First-principles data

According to HSE, a (112̄0) thin film of LaY₄Al₂ (about 8 Å thick, orientation given in the ordered crystal's axes, with indium in place of the outermost aluminum) has an electronic DOS in a window of about ±0.2 eV centered on the Fermi energy of 0.857 states/eV per atom.
At the HSE06+D3(BJ) level, a two-dimensional crystal of monoclinic TaW₂S₃Se₃ (Cm, no. 8) (1 ML) (remark: doubtful: it includes the strain energy of another functional's geometry) shows an E_form of -0.72 eV atom⁻¹.
According to GGA-PBEsol, a neutral Vac_{La} center (next to 2 N) in orthorhombic La₄NP₂Bi (Cmcm, no. 63) (32-atom supercell) (remark: doubtful: it relaxed to a cell whose proportions differ from the given one's by over 8%) has an electronic DOS in a window of about ±0.4 eV centered on the Fermi energy of 0.274 states/eV per atom.
According to HSE, the (11-20) surface of KScSe2 (R-3m) (5.9 Å film) has a surface energy per unit area of 0.59 J/m².
At the r²SCAN level, a Cu_{Fe} center in tetragonal FePt₂Ni (P4/mmm, no. 123) (site fraction 1/8) shows a lattice parameter along the a axis of 3.854 Å, a lattice parameter c of 3.631 Å, a mean distance between the dopant and its 12 nearest neighbours of 2.687 Å and a relative change in volume per atom of -0.336 %.
According to optPBE-vdW, a neutral Vac_{Ta} center in cubic TaFe₄Au (F4̄3m, no. 216) (24-atom supercell, referenced to the pure elements) (remark: doubtful: it includes the strain energy of another functional's geometry) has an energy of formation of 3.46 eV.
According to HSE, a neutral Ge vacancy (site 4 of 4) in SnGe7 (P-4m2) (32-atom cell) has a calculated occupied-unoccupied gap of 0.000 eV.
At the r²SCAN level, monoclinic ordered Ti₅Al₀.₅Ga₀.₅ (C2/m, no. 12) shows an E_form of -0.19 eV atom⁻¹.
According to SevenNet-0 (machine-learned potential), monoclinic Ge₆TeSe₅ (Cm, no. 8) has a GH of 11.20 GPa, a Young's modulus E in the Hill approximation of 29.70 GPa, a polycrystalline Poisson's ratio ν (Hill average) of 0.326, an isotropic aggregate VP of 2.876 km/s, a transverse elastic wave velocity in the polycrystal of 1.461 km/s and a ΘD (elastic) of 166.1 K.
According to r²SCAN, a Pb_{Mg} center (site 4 of 4) in monoclinic Ca₃Mg₇Ag₄ (C2/m, no. 12) (site fraction 1/21) has a lattice parameter along the a axis of 16.89 Å, a b lattice parameter of 4.549 Å, a lattice parameter c of 10.51 Å, a mean distance between the dopant and its 3 nearest neighbours of 2.963 Å and a relative change in volume per atom of 0.334 %.
According to r²SCAN, a neutral Vac_{N} center (site 1 of 3) in trigonal Al₅BN₃As₃ (P3m1, no. 156) (48-atom supercell, referenced to the pure elements) has an energy of formation of 3.81 eV.
At the HSE level, tetragonal WMo₂Al (P4₂/mmc, no. 131) shows an elastic tensor component C33 of 521.8 GPa, an elastic tensor component C44 of 117.9 GPa, a polycrystalline Poisson's ratio ν (Hill average) of 0.266, an isotropic aggregate VP of 6.339 km/s, a transverse elastic wave velocity in the polycrystal of 3.581 km/s and a ΘD (elastic) of 480.6 K.
At the r²SCAN level, a neutral Cu_{Ga} center in monoclinic CuCd₂GaS₄ (Cm, no. 8) (32-atom supercell) shows a mean outward relaxation of the nearest neighbours around the defect of 0.001 Å and a maximum host-atom displacement of 0.103 Å.
According to PET-MAD-S 1.6 (machine-learned potential), a W_{Mo} center in Chevrel-phase Mo₆BiSe₈ (site fraction 1/12) (remark: doubtful: the cells may differ in a second way, such as a distortion that only some of them made, so their differences needn't come from the stated change) has an energy of substitution of 0.46 eV.
At the MACE-MPA-0 (machine-learned potential) level, a neutral Gaᵢ center in hexagonal Y₁₀Ga₃Sb₃ (P6̄2m, no. 189) (32-atom supercell, referenced to the pure elements) shows an energy of formation of -0.40 eV.
According to HSE, Ta4GaC3 (P63/mmc) has a B0 of 259 GPa.
According to MACE-MPA-0 (machine-learned potential), rhombohedral YBi₃C₆N₁₂ (R3, no. 146) has a B0 of 81 GPa.
At the r²SCAN level, a neutral Hᵢ center in tetragonal Sc₂TiMnSi₂ (P4̄m2, no. 115) (24-atom supercell, referenced to the pure elements) (remark: doubtful) shows an energy of formation of -0.42 eV.
According to r²SCAN, the (10-10) surface of Ba3MnSb2O6 (P-3m1) (10.0 Å film) has a surface energy per unit area of 0.54 J/m².
At the HSE level, the (001) surface of Ta4In (I4/m) (6.9 Å film) (remark: doubtful: it includes the strain energy of another functional's geometry) shows a surface energy per unit area of 2.56 J/m².
According to WC, a Hf_{Zr} center in tetragonal ScZr₂Al (P4/mmm, no. 123) (site fraction 1/16) has an electronic DOS in a window of about ±0.4 eV centered on the Fermi energy of 0.936 states/eV per atom.
At the PBEsol0 level, a Re_{Li} center in alpha-Li₂O (Re doping level: 3.85%) shows a calculated occupied-unoccupied gap of 3.213 eV.
At the BLYP level, the (110) surface of SrCa3Zn2 (P4mm) (5.3 Å film) shows a WF of 1.18 eV.
At the HSE level, hexagonal Nb₄CuGaC₂ (P6̄m2, no. 187) shows a calculated bandgap energy of 0.00 eV.